Computed values

Calculations on a Hf_Zr center in rhombohedral ordered Zr0.5Ti0.5N (R-3m, no. 166) (1 in 7) with RPBE yield an electronic DOS in a window of about ±0.4 eV centered on the Fermi energy of 0.386 states/eV per atom. With GFN1-xTB (tight binding), we obtain for a neutral Nb interstitial in NbW2MoSe8 (Pmm2) (24-atom cell) (remark: doubtful: the cells may differ in a second way, such as a distortion that only some of them made, so their differences needn't come from the stated change) an electronic DOS in a window of about ±0.4 eV centered on the Fermi energy of 0.542 states/eV per atom. Calculations on a neutral V_Fe center in filled skutterudite LaFe4P12 (34-atom cell) with rev-vdW-DF2 yield an electronic DOS in a window of about ±0.4 eV centered on the Fermi energy of 0.223 states/eV per atom. Calculations on an As_Sn center (next to 2 Ge and 2 Sn) in orthorhombic ordered Sn0.5Ge0.25Si0.25 (Pmm2, no. 25) (25% As) with r²SCAN yield an electronic DOS in a window of about ±0.4 eV centered on the Fermi energy of 0.329 states/eV per atom. Calculations on a neutral C_i center in MnP-type FeP (Pnma, no. 62) (32-atom cell) with PBEsol yield an electronic DOS in a window of about ±0.4 eV centered on the Fermi energy of 0.462 states/eV per atom, a net spin magnetic moment per cell of 0.079 μB and a maximum spin magnetic moment on a single atom of 0.564 μB. With r²SCAN, we obtain for a neutral Ru_P center in filled skutterudite LaRu4P12 (34-atom cell) an electronic DOS in a window of about ±0.4 eV centered on the Fermi energy of 0.264 states/eV per atom. With PBEsol, we obtain for Li substituting for Ag (site 1 of 4) in AgAl (P3m1) (1 in 16) an electronic DOS in a window of about ±0.4 eV centered on the Fermi energy of 0.317 states/eV per atom. With rSCAN, we obtain for a Te_As center in rhombohedral Ga2NAs (R3m, no. 160) (25% Te) an electronic DOS in a window of about ±0.4 eV centered on the Fermi energy of 0.124 states/eV per atom. With PBE, we obtain for a neutral B interstitial in rock-salt LuS (Fm-3m) (32-atom cell) an electronic DOS in a window of about ±0.4 eV centered on the Fermi energy of 0.368 states/eV per atom. With LAK, we obtain for a Ta_W center (site 2 of 4) in tetragonal W4Re3 (I4mm, no. 107) (25% Ta) an electronic DOS in a window of about ±0.4 eV centered on the Fermi energy of 0.648 states/eV per atom. Calculations on tetragonal Ca3Hf3Sn2C2 (P-4m2, no. 115) with SCAN (remark: doubtful: the average over energy may be far from the value at the Fermi level itself, and can even change the other way) yield an electronic DOS in a window of about ±0.4 eV centered on the Fermi energy of 0.461 states/eV per atom. With AM05, we obtain for a Mg_Al center in trigonal Ga3AlN2As2 (P3m1, no. 156) (1 in 4) an electronic DOS in a window of about ±0.4 eV centered on the Fermi energy of 0.162 states/eV per atom. Calculations on orthorhombic SrGa2Al2 (Imm2, no. 44) with PBE+D3(BJ) yield an electronic DOS in a window of about ±0.4 eV centered on the Fermi energy of 0.253 states/eV per atom. With PBEsol, we obtain for A15 Nb3Ge an electronic DOS in a window of about ±0.4 eV centered on the Fermi energy of 1.110 states/eV per atom. With LAK, we obtain for a Nb_W center in WC-type WN (1 in 18) an electronic DOS in a window of about ±0.4 eV centered on the Fermi energy of 0.502 states/eV per atom. Calculations on a Ga_Si center (next to 4 Ge) in orthorhombic Sn2Si4C3Ge3 (Pmm2, no. 25) (1 in 8) with PBEsol yield an electronic DOS in a window of about ±0.4 eV centered on the Fermi energy of 0.110 states/eV per atom.